Computed values

formula & symmetry & case & method & lowest optical-branch frequency at the BZ center (negative for an imaginary mode) [cm⁻¹] \\
\hline
ordered Si$_{0.25}$Ge$_{0.75}$ & No. 115 & +3.6% equibiaxial strain in (001) & r²SCAN & 97.70 \\
cubic silver oxide & No. 224 & +1.6% equibiaxial strain in (001) & GGA-PBEsol & 41.11 \\